DFT results

VCa6O8 in I4/mmm
functional: r2SCAN+U
average volume of calcium atoms by Bader partitioning: 11.8 Å³
average volume of vanadium atoms by Bader partitioning: 7.1 Å³
average volume of oxygen atoms by Bader partitioning: 16.1 Å³

SnGa11Ag in C2/m
functional: r²SCAN
average volume of silver atoms by Bader partitioning: 19.9 Å³
average volume of gallium atoms by Bader partitioning: 18.7 Å³
average volume of tin atoms by Bader partitioning: 26.9 Å³

CdRa2B6O12 in R-3
functional: r²SCAN
average volume of radium atoms by Bader partitioning: 27.5 Å³
average volume of cadmium atoms by Bader partitioning: 14.4 Å³
average volume of boron atoms by Bader partitioning: 1.6 Å³
average volume of oxygen atoms by Bader partitioning: 15.5 Å³

C4H8CdO6 in P2_1/c
functional: r2SCAN+rVV10
average volume of cadmium atoms by Bader partitioning: 14.8 Å³
average volume of hydrogen atoms by Bader partitioning: 3.6 Å³
average volume of carbon atoms by Bader partitioning: 6.4 Å³
average volume of oxygen atoms by Bader partitioning: 16.2 Å³

RuZr2 in I4/mmm
functional: r²SCAN
average volume of zirconium atoms by Bader partitioning: 16.7 Å³
average volume of ruthenium atoms by Bader partitioning: 23.2 Å³

Cs2Si2S5 in C2/c
functional: r2SCAN+rVV10
average volume of cesium atoms by Bader partitioning: 38.6 Å³
average volume of silicon atoms by Bader partitioning: 5.8 Å³
average volume of sulfur atoms by Bader partitioning: 36.2 Å³

AlCeSi2 in P-3m1
functional: r²SCAN
average volume of cerium atoms by Bader partitioning: 21.5 Å³
average volume of aluminum atoms by Bader partitioning: 8.3 Å³
average volume of silicon atoms by Bader partitioning: 26.8 Å³

iridarsenite (IrAs2) in P21/c
functional: r²SCAN
average volume of iridium atoms by Bader partitioning: 18.2 Å³
average volume of arsenic atoms by Bader partitioning: 17.4 Å³